- amorphous ZrO2, reaction Zr-O + HBr → Zr-Br + H-O of one molecule with one Zr-O bond, at one 2.18 Å bond picked as typical, with the attacked Zr bonded to 7 O, and the leaving O to 3 Zr at angles of 102° and 103° to the bond, at the transition state: r2SCAN+rVV10 (remark: a learned potential made the glass; other bonds change too; the attacked bond doesn't fully break) imaginary wavenumber with the rest of the glass held still 114 cm-1, distance from the attacked Zr to the leaving O 2.13 Å, distance from the attacked Zr to the molecule's Br 2.92 Å, distance from the molecule's Br to the transferred H 1.51 Å, distance from the leaving O to the transferred H 1.65 Å
- vitreous MgSiO₃, reaction Si-O + H2 → Si-H + H-O of one molecule with one Si-O bond, saddle point for a typical Si–O bond (1.68 Å), Si coordinated by 4 O, leaving O coordinated by 2 Si and 1 Mg, angles to the bond 90° and 154°: r2SCAN+rVV10 (remark: a learned potential made the glass) imaginary wavenumber with the rest of the glass held still 542 cm-1, distance from the attacked Si to the leaving O 2.45 Å, distance from the attacked Si to the molecule's attacking H 1.70 Å, distance from the molecule's attacking H to the transferred H 0.85 Å, distance from the leaving O to the transferred H 1.46 Å
- vitreous GeS₂, reaction Ge-S + HCl → Ge-Cl + H-S of one molecule with one Ge-S bond, at one typical 2.27 Å bond of the attacked GeS4 unit, leaving S shared by 2 Ge with a bond angle of 82°, transition-state values: r2SCAN+rVV10 (remark: a learned potential made the glass; a higher saddle may lie on the way) imaginary wavenumber with the rest of the glass held still 100 cm-1, distance from the attacked Ge to the leaving S 2.45 Å, distance from the attacked Ge to the molecule's Cl 2.56 Å, distance from the molecule's Cl to the transferred H 2.18 Å, distance from the leaving S to the transferred H 1.37 Å